formula, case, functional, remark, result
adsorbed cyclo-CCCH2CH2CCHCH2CH on the (111) surface of iridium, -, rev-vdW-DF2, -, net Bader charge on the adsorbate -0.48 e; work function change on adsorption (one adsorbate per 1.03 nm²) -1.16 eV; highest harmonic wavenumber of the adsorbate 3000 cm-1
Ta(CH3)2(NH2)Cl2 adsorbed on N-terminated ε-TaN(10-11), -, rev-vdW-DF2, "some starts fell apart, so it may be short-lived", net Bader charge on the adsorbate -0.77 e; work function change on adsorption (one adsorbate per 1.12 nm²) 0.47 eV; highest harmonic wavenumber of the adsorbate 3432 cm-1
Mo(CO)6 adsorbed on the chlorine-terminated Si0.5Ge0.5(100) surface with a (2×1) dimer reconstruction and a single Cl on each dimer atom, "non-dissociative adsorption, θ = 0.82 nm⁻²", r2SCAN+rVV10, one random arrangement of the alloy, net Bader charge on the adsorbate -0.04 e; vacuum level shift on adsorption -0.04 eV
NH2 precursor or reactant on an unpassivated α-MoO3(010) surface, "non-dissociative adsorption, θ = 0.77 nm⁻²", r2SCAN+rVV10, -, net Bader charge on the adsorbate 0.37 e; vacuum level shift on adsorption -0.67 eV; magnitude of the adsorbate's Hirshfeld spin moment 0.00 μB